crystal & case & method & remark & average initial-state O 1s BE shift vs. the same atoms in the defect-free cell [eV] \\
\hline
amorphous Ga-Zn oxide (Ga:Zn = 1:1) & 11 non-hydroxyl O atoms (those within 4 Å of the defect) at interstitial H (charge +1; as a hydroxyl; nearest metals Ga at 2.4 Å, Zn at 2.6 Å, Ga at 3.2 Å, Zn at 3.4 Å and Zn at 3.6 Å) & r²SCAN & not checked against measurements; a learned potential made the glass; includes a lasting rearrangement of the glass; without the cell's charged background, about 0.2 eV higher per unit of positive charge & 0.02 \\
amorphous gallium-zinc oxide (1:5 Ga:Zn) & 11 O atoms (those within 4 Å of the defect) at an O vacancy (charge +2; the missing O was bonded to 2 Ga and 1 Zn; nearest metals Ga at 1.9 Å, Zn at 2.2 Å, Zn at 3.3 Å, Zn at 3.5 Å and Zn at 3.5 Å) & r²SCAN & not checked against measurements; a learned potential made the glass; includes a lasting rearrangement of the glass; without the cell's charged background, about 0.2 eV higher per unit of positive charge & 0.13 \\
amorphous phase of In-Ga-Zn-O with 3:2:1 cation stoichiometry & 11 O atoms (those within 4 Å of the defect) at interstitial H (charge -1; as H on metal; nearest metals In at 1.8 Å, Ga at 1.9 Å, Ga at 2.3 Å, In at 2.6 Å and Ga at 3.7 Å) & r²SCAN & not checked against measurements; a learned potential made the glass; usually not the lowest form at this charge; includes a lasting rearrangement of the glass; without the cell's charged background, about 0.2 eV higher per unit of positive charge & -0.10 \\
amorphous gallium-zinc oxide (2:1 Ga:Zn) & 13 O atoms (those within 4 Å of the defect) at an O vacancy (charge 0; the missing O was bonded to 2 Ga and 1 Zn; nearest metals Ga at 1.5 Å, Ga at 1.6 Å, Zn at 3.3 Å, Ga at 3.3 Å and Ga at 3.5 Å) & r²SCAN & not checked against measurements; a learned potential made the glass & -0.11 \\
amorphous indium-gallium oxide (2:1 In:Ga) & 14 O atoms (those within 4 Å of the defect) at an O vacancy (charge 0; the missing O was bonded to 1 In and 2 Ga; nearest metals In at 1.8 Å, Ga at 1.8 Å, Ga at 2.7 Å, Ga at 3.0 Å and In at 3.6 Å) & r²SCAN & not checked against measurements; a learned potential made the glass; the structure isn't a minimum in HSE06; it may ionize in a larger cell & 0.01 \\
amorphous indium-gallium oxide (1:5 In:Ga) & 15 O atoms (those within 4 Å of the defect) at an O vacancy holding one H (charge -1; as H on metal; the missing O was bonded to 1 In and 2 Ga; nearest metals Ga at 1.3 Å, Ga at 2.0 Å, In at 2.2 Å, Ga at 3.5 Å and Ga at 3.6 Å) & r²SCAN & not checked against measurements; a learned potential made the glass; metals trap two of the electrons, and in HSE06 such forms are almost never as stable as charge +1; without the cell's charged background, about 0.2 eV higher per unit of positive charge & -0.18 \\
amorphous indium-zinc oxide (2:1 In:Zn) & 12 O atoms (those within 4 Å of the defect) at interstitial H (charge -1; as H on metal; nearest metals In at 1.8 Å, In at 2.0 Å, Zn at 2.9 Å, Zn at 3.1 Å and In at 3.4 Å) & r²SCAN & not checked against measurements; a learned potential made the glass; usually not the lowest form at this charge; without the cell's charged background, about 0.2 eV higher per unit of positive charge & -0.07 \\
amorphous indium-gallium oxide (1:2 In:Ga) & 18 O atoms (those within 4 Å of the defect) at an O vacancy holding two H (charge 0; as two H on metals; the missing O was bonded to 2 Ga; nearest metals Ga at 1.7 Å, Ga at 1.9 Å, Ga at 2.6 Å, In at 3.4 Å and In at 3.5 Å) & r²SCAN & not checked against measurements; a learned potential made the glass; includes a lasting rearrangement of the glass & 0.04 \\